Simulation summary

AgCo<sub>2</sub>Pd (space group P-6m2, #187), 1/1 superlattice; GGA-PBEsol; calculated band gap 0.00 eV
BiGeS<sub>4</sub>Sb, two-dimensional structure, parallel-stacked bilayer, S on top of S; rev-vdW-DF2 (remark: doubtful); work function φ 6.26 eV